Calculated properties

According to DFT (LDA), KSrSb(10-10) (space group P6₃/mmc) (5.0 Å slab) has a workfunction of 3.47 eV. At the DFT-r2SCAN level, CaMn₂I₆ (space group P-31m) shows a max. atomic spin moment ms of 4.647 Bohr magnetons. At the HISS level, KZnP(11-20) (space group P6₃/mmc) (6.1 Å slab) (remark: doubtful: it includes the strain energy of another functional's geometry) shows a surface energy γ of 0.62 J/m². According to rev-vdW-DF2, ordered Sc₂S₂.₅Se₀.₅(010) (space group C2/m) (7.4 Å slab) (remark: doubtful: it includes the strain energy of another functional's geometry) has a surface energy γ of 0.79 J/m². At the DFT-r2SCAN level, a Cl-on-O substitution (next to 1 Nb) in Mg₃Nb₂O₈ (space group C2/m) (site fraction 1/16) shows a net spin magnetisation per cell of 1 Bohr magnetons. According to DFT-PBEsol, an Au-on-Li substitution (4-fold site) in Li₂O (dilithium oxide) (space group Pnma) (site fraction 1/32) has an energy of substitution of 4.07 eV. According to DFT-r2SCAN, a (100) thin film of V₂WSi₂ (thickness: approx. 10 Å, indexing: ordered cell) has a DOS within ~0.2 eV of EF of 0.690 states/eV per atom. At the HISS level, a H-on-O substitution (3-fold site) in YSeO₃F (space group P2₁/c) (site fraction 1/12) (remark: doubtful: the result may have an error that comes from the set-up or the analysis) shows a max. atomic spin moment ms of 0.197 Bohr magnetons. According to DFT-r2SCAN, a F-on-O substitution (site 1 of 4) in Cu₃V₂O₈ (copper(II) orthovanadate) (space group P2₁/c) (site fraction 1/16) (remark: not the ground state) has a max. atomic spin moment ms of 0.655 Bohr magnetons. According to MS-B86bl, CaZn₂AlSi (space group I-4m2) has a DOS within ~0.4 eV of EF of 0.220 states/eV per atom. At the PET-MAD-S 1.6 (machine-learned potential) level, the (001) surface of CuSn2 (space group Pnma) (5.9 Å film) shows a surface energy γ of 0.30 J/m². At the optB88-vdW level, Nb₂W₅(0001) (space group R-3m) (12.9 Å slab) (remark: doubtful: it includes the strain energy of another functional's geometry) shows a surface energy γ of 3.56 J/m². According to DFT-r2SCAN, Pt substituting for Fe in Cr6MnFe (space group P4/mmm) (1 in 4) (remark: doubtful) has a max. atomic spin moment ms of 3.464 Bohr magnetons. At the PET-MAD-S 1.6 (machine-learned potential) level, a neutral Ca vacancy in Ca2CuGa3Al4 (space group P-4m2) (30-atom cell, from the pure elements) shows an energy of formation of 2.69 eV. At the AM05 level, FePt₂Ni(100) (space group I-4m2) (5.6 Å slab) shows a DOS within ~0.2 eV of EF of 1.254 states/eV per atom and a max. atomic spin moment ms of 3.216 Bohr magnetons. According to DFT-PBEsol, a Ti-on-Zr substitution (site 1 of 2) in ZrCo₃B₂ (space group R-3m) (site fraction 1/6) has an energy of substitution of 0.20 eV. At the SCAN level, a Cu-on-Ni substitution in PdNi₄In (space group F-43m) (x_Cu = 25%) shows a DOS within ~0.4 eV of EF of 1.027 states/eV per atom. At the PBEsol+D3(BJ) level, BaLaS₂F (space group P4/nmm) shows a calculated bandgap energy of 0.19 eV. According to DFT-r2SCAN, neutral interstitial Hf in Hf₃GeN₂ (space group P6₃/mmc) (48-atom simulation cell) has a DOS within ~0.4 eV of EF of 0.307 states/eV per atom. According to DFT-HSE06, Sc₄C₂SbP (space group P-6m2) has a DOS within ~0.4 eV of EF of 0.175 states/eV per atom. According to MACE-MPA-0 (machine-learned potential), La₄Ni₃PdZn₂ (space group Cm) has a volume per atom of 21.4 Å³/atom. According to MACE-MPA-0 (machine-learned potential), Nb₄Mo (space group I4/m) has a wavenumber of the lowest-lying optical phonon at the Brillouin zone centre (negative if imaginary) of 146.0 cm^-1. At the DFT-r2SCAN level, a vanadium-on-Ti substitution (site 1 of 3) in Ti₅RhPd₄ (space group P4/mmm) (site fraction 1/20) (remark: doubtful: the cells may be in different spin or electronic states, so their differences needn't come from the stated change) shows an energy of substitution of -0.28 eV. At the DFT-HSE06 level, Rb₂TeO₂F₄(101) (space group I4/m) (20.4 Å slab) shows a nearest-neighbor distance averaged over all atoms of 2.115 Å, a distance between the top and bottom atomic planes of the slab of 18.50 Å and a smallest interatomic separation of 1.797 Å.